Calculated properties

a-InGaZnO (In:Ga:Zn = 4:1:1) with one O atom replaced by F, O site with d(O–Ga) = 2.07 Å and d(O–In) = 2.18, 2.19, 2.20 Å in the defect-free cell by DD-PBE0 (remark: a learned potential made the glass; not checked against measurements; one site in one model) → (+/-) defect level below the bottom of the conduction band -1.45 eV
a-InGaZnO (In:Ga:Zn = 2:2:1) with one O atom replaced by N, O site, first coordination shell in the undefected structure: 2 Ga (1.83, 1.99 Å) + 1 In (2.14 Å) by HSE06 (remark: a learned potential made the glass; not checked against measurements, and a related check on crystals missed; the RPA puts such levels lower in energy; one site in one model) → (+/-) defect level below the bottom of the conduction band 0.93 eV
O-site F dopant in a-InGaZnO₄, O site with d(O–Zn) = 1.97 Å and d(O–In) = 2.06, 2.20, 2.21 Å in the defect-free cell by HSE06 (remark: a learned potential made the glass; not checked against measurements; one site in one model; the ion has left its site, so it's more like an interstitial near a neutral vacancy) → (+/-) defect level below the bottom of the conduction band 0.02 eV
interstitial H in non-crystalline Ga-Zn oxide of metal ratio Ga:Zn = 5:1, averaged over samples by DD-PBE0 (remark: a learned potential made the glass; not checked against measurements) → level depth E_C − ε(+1/-1) with each charge at its own most stable site (charge -1 limited to the hydride form) 0.24 eV, thermodynamic (+1/-1) level measured downwards from the conduction band minimum, with the site optimized separately for each charge state 0.34 eV
substitutional nitrogen impurity (N_O) in an amorphous oxide of In and Zn in the atomic ratio 1:5, at the oxygen site bound to zinc at 2.08 and 2.08 Å and to indium at 2.20 and 2.31 Å prior to defect formation by HISS (remark: a learned potential made the glass; not checked against measurements, and a related check on crystals missed; one site in one model) → (+/-) defect level below the bottom of the conduction band 1.09 eV, (+/-) defect level above the top of the valence band 1.87 eV
a-InGaZnO (In:Ga:Zn = 2:3:1) with one O atom replaced by Cl, at the oxygen site bound to gallium at 1.94 and 2.06 Å and to indium at 2.23 and 2.37 Å prior to defect formation by r2SCAN (remark: a learned potential made the glass; not checked against measurements; one site in one model; in a larger cell the conduction band may take its electrons; includes a lasting rearrangement of the glass) → (+/-) defect level below the bottom of the conduction band -0.36 eV
a-InGaZnO (In:Ga:Zn = 3:1:1) with one O atom replaced by F, O site with Ga–O = 1.83 Å and In–O = 2.07, 2.20 Å before defect formation by DD-PBE0 (remark: a learned potential made the glass; not checked against measurements; one site in one model; includes a lasting rearrangement of the glass) → (+/-) defect level below the bottom of the conduction band -0.93 eV
a-InGaZnO (In:Ga:Zn = 1:4:1) with one O atom replaced by N, O site, first coordination shell in the undefected structure: 2 Ga (1.82, 1.83 Å) + 1 Zn (2.02 Å) by HSE06 (relaxed in HSE06) (remark: a learned potential made the glass; not checked against measurements, and a related check on crystals missed; the RPA puts such levels lower in energy; one site in one model; includes a lasting rearrangement of the glass) → (+/-) defect level below the bottom of the conduction band 0.92 eV
single O₂ molecule in an interstitial position in amorphous 1:1 In-Ga oxide, site bordering a void, geometry at charge 0: spin-triplet O₂, both O atoms without metal bonds by r2SCAN (remark: a learned potential made the glass; not checked against measurements, and a related check on crystals missed; one site in one model) → (0/2-) defect level below the bottom of the conduction band 0.33 eV, (0/-) defect level below the bottom of the conduction band 0.41 eV, (-/2-) defect level below the bottom of the conduction band 0.25 eV
H at an interstitial site in amorphous In-Ga-Zn oxide (In:Ga:Zn = 1:3:6 at. ratio), averaged over samples by HSE06 (remark: a learned potential made the glass; not checked against measurements; the RPA puts such levels lower in energy) → level depth E_C − ε(+1/-1) with each charge at its own most stable site (charge -1 limited to the hydride form) -0.51 eV
an O vacancy holding two H in amorphous In-Ga-Zn oxide (In:Ga:Zn = 3:2:1), mean over sites by DD-PBE0 (remark: a learned potential made the glass; not checked against measurements) → (2+/0) defect level below the bottom of the conduction band -0.38 eV, (+2/0) charge transition level below the conduction band minimum, after any downhill hop in each charge state -0.32 eV
interstitial O in non-crystalline Ga-Zn oxide of metal ratio Ga:Zn = 1:2, at a site where it rests at charge 0 as a peroxide ion, with O bonded to Zn at 1.97 Å, Zn at 2.04 Å, Zn at 2.20 Å, and O bonded to Zn at 2.01 Å, Ga at 2.20 Å, Zn at 2.50 Å by DD-PBE0 (remark: a learned potential made the glass; not checked against measurements, and a related check on crystals missed; one site in one model; includes a lasting rearrangement of the glass) → (0/2-) defect level below the bottom of the conduction band 1.40 eV, (0/2-) defect level above the top of the valence band 2.63 eV
O at an interstitial site in amorphous In-Ga-Zn oxide (In:Ga:Zn = 1:1:2 at. ratio), at a site where it rests at charge 0 as a peroxide ion, with O bonded to Ga at 2.13 Å, Zn at 2.16 Å, In at 2.22 Å, and O bonded to Ga at 1.91 Å, Zn at 2.10 Å, Zn at 2.11 Å by r2SCAN (remark: a learned potential made the glass; not checked against measurements, and a related check on crystals missed; a single hole may be bound too weakly; one site in one model) → (0/-) defect level below the bottom of the conduction band 0.51 eV, (0/-) defect level above the top of the valence band 0.77 eV
interstitial O in non-crystalline In-Ga oxide of metal ratio In:Ga = 3:1, at a site where it rests at charge 0 as a peroxide ion, with O bonded to In at 2.12 Å, In at 2.13 Å, In at 2.63 Å, and O bonded to In at 2.16 Å, In at 2.41 Å, In at 2.54 Å by HSE06 (remark: a learned potential made the glass; not checked against measurements, and a related check on crystals missed; a single hole may be bound too weakly; one site in one model) → (0/-) defect level below the bottom of the conduction band 0.02 eV, (-/2-) defect level below the bottom of the conduction band 1.00 eV, (0/-) defect level above the top of the valence band 2.18 eV, (-/2-) defect level above the top of the valence band 1.21 eV
interstitial H in amorphous Ga-Zn oxide (Ga:Zn = 1:1), mean over sites by HSE06 (relaxed in HSE06) (remark: a learned potential made the glass; not checked against measurements; the RPA puts such levels lower in energy; some of its traps are shallow in r2SCAN, and may ionise in a larger cell) → (+/-) defect level below the bottom of the conduction band -0.20 eV, (+1/-1) charge transition level below the conduction band minimum, after any downhill hop in each charge state -0.20 eV
O-O dimer formed by self-trapped holes (peroxide, defect charge +2) in an amorphous oxide with cation ratio In:Ga:Zn = 1:3:2, within a few Å of a VBM O site, initial bond lengths: O–Ga 1.91 Å, O–Zn 1.94 Å, O–In 2.02 Å by HISS (remark: a learned potential made the glass; not checked against measurements, and a related check on crystals missed; one site in one model) → (2+/0) defect level below the bottom of the conduction band 2.86 eV, (2+/0) defect level above the top of the valence band 0.82 eV